Si0.5Ge0.5 grown pseudomorphically on Si(001), Si atom (bonded to 2 Si at 2.37 Å and 1 Ge at 2.56 Å; 2.0 Å from the defect's centre; 0.8 Å into the Si from the interface) at a Si vacancy (charge 0; 0.7 Å into the Si0.5Ge0.5 from the interface) in a stack / HSE06 (remark: one small model of the interface) / intrinsic-atomic-orbital (IAO) charge of Si (ground state) 0.01 e
SiO2/Si(001) system with nitrogen incorporation, Si atom (bonded to 1 N at 1.75 Å, 1 S at 2.16 Å and 2 Si at 2.34 to 2.36 Å; bonded to the added S; 1.2 Å into the Si from the interface) at a regular Si-Si bond with added S (charge 0; 0.9 Å into the Si from the interface) in a stack / HSE06 (remark: one small model of the interface) / intrinsic-atomic-orbital (IAO) charge of Si (ground state) 0.61 e
SiO2/Si0.75Ge0.25(001) strained to Si, Si atom (bonded to 1 H at 1.70 Å, 3 Si at 2.32 to 2.33 Å and 1 Ge at 2.56 Å; bonded to the added H; 7.7 Å into the Si0.75Ge0.25 from the interface) at interstitial H (charge -1; 8.7 Å into the Si0.75Ge0.25 from the interface) in a stack / HSE06 (remark: one small model of the interface; the alloy is an ordered stand-in) / intrinsic-atomic-orbital (IAO) charge of Si (ground state) 0.08 e
Al2O3-covered 4H-SiC(0001), Si atom (bonded to 1 H at 1.79 Å and 4 C at 1.90 to 1.95 Å; bonded to the added H; 5.8 Å into the 4H-SiC from the interface at the Si face (0001) of 4H-SiC) at interstitial H (charge -1; 5.2 Å into the 4H-SiC from the interface at the Si face (0001) of 4H-SiC) in a stack / HSE06 (remark: one small model of the interface) / intrinsic-atomic-orbital (IAO) charge of Si (ground state) 1.06 e